Computed values

[GFN1-xTB (tight binding)] ordered Si₀.₅Ge₀.₅ in I4̄, on the lattice of SiSn: shear modulus (Hill average) = 28.24 GPa, Young's modulus (Hill average) = 70.24 GPa, elastic constant C11 = 82.54 GPa, elastic constant C12 = 27.66 GPa, elastic constant C13 = 26.85 GPa, elastic constant C33 = 83.33 GPa
[MACE-MPA-0 (machine-learned potential)] Hf₂TaC₂ in R3̄m: shear modulus (Hill average) = 95.04 GPa, Young's modulus (Hill average) = 245.0 GPa, elastic constant C11 = 416.0 GPa, elastic constant C12 = 127.2 GPa, elastic constant C13 = 92.63 GPa, elastic constant C33 = 310.5 GPa
[r2SCAN] IrRh6Zn in P4/mmm: shear modulus (Hill average) = 138.5 GPa, Young's modulus (Hill average) = 353.6 GPa, elastic constant C11 = 414.2 GPa, elastic constant C12 = 194.3 GPa, elastic constant C13 = 193.0 GPa, elastic constant C33 = 386.6 GPa
[MACE-MPA-0 (machine-learned potential)] post-perovskite PtCaO₃: shear modulus (Hill average) = 65.42 GPa, Young's modulus (Hill average) = 170.8 GPa, Poisson's ratio (Hill average) = 0.305, longitudinal speed of sound in a polycrystal = 5.412 km/s, transverse speed of sound in a polycrystal = 2.864 km/s, elastic Debye temperature = 418.8 K
[rev-vdW-DF2] MnCa₂I₆ in R3̄: shear modulus (Hill average) = 8.43 GPa, Young's modulus (Hill average) = 21.32 GPa, elastic constant C11 = 35.88 GPa, elastic constant C12 = 10.11 GPa, elastic constant C13 = 7.34 GPa, elastic constant C33 = 20.26 GPa
[PET-OMat-S (machine-learned potential)] PdTiGe in P6̄m2: shear modulus (Hill average) = 58.03 GPa, Young's modulus (Hill average) = 152.9 GPa, elastic constant C11 = 262.5 GPa, elastic constant C12 = 140.2 GPa, elastic constant C13 = 80.73 GPa, elastic constant C33 = 175.9 GPa
[PBEsol] cadmium indate in P4̄2m: shear modulus (Hill average) = 18.44 GPa, Young's modulus (Hill average) = 50.68 GPa, elastic constant C11 = 79.33 GPa, elastic constant C12 = 70.85 GPa, elastic constant C13 = 57.08 GPa
[PBEsol] RbMgAgTe2 in I-4m2: shear modulus (Hill average) = 10.94 GPa, Young's modulus (Hill average) = 28.41 GPa, elastic constant C11 = 53.86 GPa, elastic constant C12 = 9.07 GPa, elastic constant C13 = 12.88 GPa
[PET-OMat-S (machine-learned potential)] Ag₃Zr in Pm3̄m: shear modulus (Hill average) = 14.61 GPa, Young's modulus (Hill average) = 41.61 GPa, elastic constant C11 = 100.8 GPa, elastic constant C12 = 86.39 GPa, elastic constant C44 = 23.41 GPa, Poisson's ratio (Hill average) = 0.424
[r2SCAN] PbSrPBr in R3m: shear modulus (Hill average) = 14.01 GPa, Young's modulus (Hill average) = 35.20 GPa, elastic constant C11 = 61.08 GPa, elastic constant C12 = 17.07 GPa, elastic constant C13 = 13.57 GPa
[PET-OMat-S (machine-learned potential)] Lu₂PrMg₅ in I4/mmm: shear modulus (Hill average) = 20.87 GPa, Young's modulus (Hill average) = 53.12 GPa, elastic constant C11 = 80.52 GPa, elastic constant C12 = 1.02 GPa, elastic constant C13 = 34.16 GPa, elastic constant C33 = 51.34 GPa
[PBEsol] Sn₂Pb₃MgS₆ in P3m1: shear modulus (Hill average) = 32.44 GPa, Young's modulus (Hill average) = 83.04 GPa, elastic constant C11 = 99.21 GPa, elastic constant C12 = 38.58 GPa, elastic constant C13 = 48.72 GPa, elastic constant C33 = 95.53 GPa
[MACE-MPA-0 (machine-learned potential)] Ni5Mn3 in I4/mmm: shear modulus (Hill average) = 52.36 GPa, Young's modulus (Hill average) = 141.6 GPa, elastic constant C11 = 287.2 GPa, elastic constant C12 = 34.87 GPa, elastic constant C13 = 153.7 GPa, elastic constant C33 = 176.2 GPa
[PET-OMat-S (machine-learned potential)] LaLiCu2Ni2 in P-3m1: shear modulus (Hill average) = 20.48 GPa, Young's modulus (Hill average) = 56.43 GPa, elastic constant C11 = 110.3 GPa, elastic constant C12 = 71.30 GPa, elastic constant C13 = 47.43 GPa, elastic constant C33 = 137.4 GPa
[PET-OMat-S (machine-learned potential)] CsHSb₂MoO₉ in P2₁/c: shear modulus (Hill average) = 12.76 GPa, Young's modulus (Hill average) = 33.18 GPa, Poisson's ratio (Hill average) = 0.301, longitudinal speed of sound in a polycrystal = 3.219 km/s, transverse speed of sound in a polycrystal = 1.719 km/s, elastic Debye temperature = 222.5 K
[SevenNet-0 (machine-learned potential)] Mg4HgO5 in I4/m: shear modulus (Hill average) = 65.04 GPa, Young's modulus (Hill average) = 170.5 GPa, elastic constant C11 = 208.4 GPa, elastic constant C12 = 101.6 GPa, elastic constant C13 = 126.1 GPa, elastic constant C33 = 240.5 GPa
[PET-OMat-S (machine-learned potential)] Ba2CdBi2 in Cmc21: shear modulus (Hill average) = 13.40 GPa, Young's modulus (Hill average) = 34.07 GPa, Poisson's ratio (Hill average) = 0.271, longitudinal speed of sound in a polycrystal = 2.570 km/s, transverse speed of sound in a polycrystal = 1.440 km/s, elastic Debye temperature = 137.9 K
[PET-OMat-S (machine-learned potential)] FeKF₆ in R3̄: shear modulus (Hill average) = 6.62 GPa, Young's modulus (Hill average) = 17.69 GPa, elastic constant C11 = 28.58 GPa, elastic constant C12 = 15.29 GPa, elastic constant C13 = 10.12 GPa, elastic constant C33 = 34.51 GPa
[MACE-MPA-0 (machine-learned potential)] ZnAg₂SiSe₂Te₂ in C2: shear modulus (Hill average) = 13.21 GPa, Young's modulus (Hill average) = 35.85 GPa, Poisson's ratio (Hill average) = 0.357, longitudinal speed of sound in a polycrystal = 3.323 km/s, transverse speed of sound in a polycrystal = 1.567 km/s, elastic Debye temperature = 173.2 K
[PET-OMAD-S (machine-learned potential)] WTiCu₆Se₈ in F4̄3m: shear modulus (Hill average) = 13.75 GPa, Young's modulus (Hill average) = 38.13 GPa, elastic constant C11 = 68.50 GPa, elastic constant C12 = 49.57 GPa, elastic constant C44 = 17.66 GPa, Poisson's ratio (Hill average) = 0.386
[PET-OMat-S (machine-learned potential)] Co₃Mn₅B₈ in Cm: shear modulus (Hill average) = 150.0 GPa, Young's modulus (Hill average) = 373.4 GPa, Poisson's ratio (Hill average) = 0.245, longitudinal speed of sound in a polycrystal = 8.043 km/s, transverse speed of sound in a polycrystal = 4.676 km/s, elastic Debye temperature = 767.9 K
[PET-OMat-S (machine-learned potential)] BiScMg in P4/nmm: shear modulus (Hill average) = 23.11 GPa, Young's modulus (Hill average) = 58.32 GPa, elastic constant C11 = 64.02 GPa, elastic constant C12 = 17.20 GPa, elastic constant C13 = 30.08 GPa, elastic constant C33 = 99.51 GPa
[rVV10] C₂₀H₁₂F₂N₄O₄ in Cc: shear modulus (Hill average) = 5.94 GPa, Young's modulus (Hill average) = 15.71 GPa, Poisson's ratio (Hill average) = 0.323
[PET-MAD-S 1.6 (machine-learned potential)] SnCaS₃ in Cmcm: shear modulus (Hill average) = 34.23 GPa, Young's modulus (Hill average) = 87.54 GPa, Poisson's ratio (Hill average) = 0.279, longitudinal speed of sound in a polycrystal = 5.353 km/s, transverse speed of sound in a polycrystal = 2.964 km/s, elastic Debye temperature = 352.3 K